Calculated properties

compound	space group	system	theory	remark	result	measured
trigonal AlGaN2	P3m1, No. 156	(11-20) face, 4.8 Å film	HSE06@PBE	-	calculated E_g 2.71 eV	-
tetragonal O4SiSn	P-421m, No. 113	-	HSEsol	-	calculated width of the largest electronic gap close to E_F 4.062 eV; calculated HOMO-LUMO energy gap ΔE_HL 4.062 eV	-
tetragonal zirconium(IV) oxide	P42/nmc, No. 137	neutral interstitial zirconium, 48-atom cell	B3LYP	-	calculated width of the largest electronic gap close to E_F 3.054 eV; calculated HOMO-LUMO energy gap ΔE_HL 2.391 eV	undoped ZrO2 (tetragonal, P42/nmc): band gap = 5.8 eV
orthorhombic O4Sn3Zn	Pmm2, No. 25	chlorine on the oxygen site (next to 2 Zn), 1 in 16	DFT-PBEsol	-	calculated width of the largest electronic gap close to E_F 0.220 eV; calculated HOMO-LUMO energy gap ΔE_HL 0.000 eV	-
MgZnCl4	C2/m	sheet, 4 layers	DFT (LDA)	-	cleaving energy 0.16 J/m^2	-
RhCoAl2	P4/mmm	neutral Rh-on-Co antisite, 32-atom cell, from the pure elements	DFT-PBEsol	-	defect formation enthalpy ΔH_f -0.84 eV	-
tetragonal Ag2CdLi	P4/mmm, No. 123	(110) face, 4.5 Å film	DFT-PBEsol	-	density of electronic states g(E) within roughly 0.2 eV on either side of the Fermi level 0.459 states/eV per atom	-
orthorhombic manganous sulfide	Cmc21, No. 36	selenium on the sulfur site, 1 in 16	optB88-vdW	-	total magnetic moment per cell 0.000 μB; largest local spin magnetic moment μ_spin 4.089 μB	-
rhombohedral aluminum(III) oxide	R-3, No. 148	(11-20) face, 4.8 Å film	PBE+D3(BJ)	-	calculated E_g 3.40 eV	bulk Al2O3 (phase not stated): band gap = 8.7 eV (approximate value)
NiTi	P21/m	-	r²SCAN+rVV10	-	density of electronic states g(E) within roughly 0.2 eV on either side of the Fermi level 0.567 states/eV per atom; average electron speed at the Fermi level 2.602 10⁵ m/s	-
rhombohedral I6MnTi	R3, No. 146	-	DFT-PBE	doubtful	effective mass of electrons 0.81 m0	-
tetragonal CoCuNi	I4mm, No. 107	(100) face, 6.2 Å film	DFT-PBE	-	density of electronic states g(E) within roughly 0.2 eV on either side of the Fermi level 1.097 states/eV per atom; near-E_F spin polarization -67.81 %; largest local spin magnetic moment μ_spin 1.848 μB	-
monoclinic BaCaCd4Sb4	P2/m, No. 10	gallium on the cadmium site (7-fold site), 25% Ga	rSCAN	-	density of electronic states g(E) within roughly 0.4 eV on either side of the Fermi level 0.178 states/eV per atom	-
orthorhombic calcium diiodide	Pnnm, No. 58	(001) face, 4.5 Å film	DFT-r2SCAN	-	ionization energy 7.05 eV	-
tetragonal Ba2NbO6Ti	P4/mmm, No. 123	-	rSCAN	doubtful: it includes the strain energy of another functional's geometry	E_form -3.27 eV per atom	-
rh-diindium trioxide	-	(0001) face, 9.7 Å film	HSE06@PBE	-	electron affinity 4.68 eV	In2O3 (Ia-3): electron affinity = 4.5 eV
Hf3Zr2S10	C2/m	-	MACE-MPA-0+D3(BJ) (machine-learned potential)	-	G_Hill 25.24 GPa; VRH Young's modulus 64.28 GPa	-
monoclinic Cd6Mg2S3Se5	Cm, No. 8	-	DFT-PBE	-	avg. distance from Mg to its 4 NNs 2.568 angstrom	-
LiCuClBr	P3m1	(11-20) surface, 15.5 Å film	DFT-HSE06	-	calculated E_g^dir 3.589 eV	-
monoclinic Al4AsPSb2	Pm, No. 6	-	DFT-PBE	-	B_0 60 GPa	-
hexagonal CaGa2	P63/mmc, No. 194	(10-10) face, 11.7 Å film	DFT (LDA)	doubtful: the cells may differ in a second way, such as a distortion that only some of them made, so their differences needn't come from the stated change	workfunction 4.35 eV	-
trigonal As2Cd2Sr	P-3m1, No. 164	(10-11) face, 10.2 Å film	PET-OMat-S (machine-learned potential)	-	surface formation energy 0.35 J/m^2	-
monoclinic Ge2SeTe	Cm, No. 8	(010) face, 10.1 Å film	DFT-HSE06	-	calculated E_g^dir 1.419 eV	-
1T-stannic selenide	-	nanosheet, 5 layers	PBE0@PBE	-	calculated E_g^dir 2.130 eV	bulk SnSe2 (CdI2 type, P-3m1): smallest direct gap = 1.97 eV (single crystal, 77 K, allowed direct transitions, optical absorption edge)
cubic europium monotelluride	Fm-3m, No. 225	(001) face, 9.6 Å film	DFT-PBEsol	-	calculated E_g 0.00 eV	bulk EuTe (Fm-3m): optical gap = 2.0 eV (4f-5d edge, optical spectroscopy)
monoclinic HfN3Zr2	C2/m, No. 12	(010) face, 4.8 Å film	DFT-PBEsol	-	surface formation energy 3.09 J/m^2	-
tetragonal AsLiSiZr	P4/nmm, No. 129	(100) face, 3.6 Å film	DFT-PBEsol	-	surface formation energy 1.51 J/m^2	-
monoclinic Mo2S3Se	P21/m, No. 11	nanosheet, 1 layer	optB88-vdW	doubtful	hole conductivity effective mass (directional harmonic mean) 0.633 m0	-
monoclinic Ge2Si4W3	C2/m, No. 12	-	DFT-r2SCAN	doubtful: it includes the strain energy of another functional's geometry	E_form -0.14 eV per atom	-
trigonal C4Cs4CuRh	P-3m1, No. 164	(11-20) face, 5.6 Å film	DFT-PBEsol	-	surface formation energy 0.15 J/m^2	-
orthorhombic ClCsFH	Ima2, No. 46	sulfur on the chlorine site, 1 in 8	DFT-PBEsol	doubtful	largest local spin magnetic moment μ_spin 0.242 μB	-
L12-ordered Au3Cu	-	(111) face, 4.6 Å film	PBE+D3	doubtful: the k-mesh, or the interpolation on it, may be too coarse	density of electronic states g(E) within roughly 0.2 eV on either side of the Fermi level 0.313 states/eV per atom	-